Simulation summary

orthorhombic Hf3CoO (space group Cmcm) by HSE => volume 15.4 A^3/atom
tetragonal Ti4NiAl5 (space group P4/mmm) by r²SCAN => formation enthalpy -0.51 eV/atom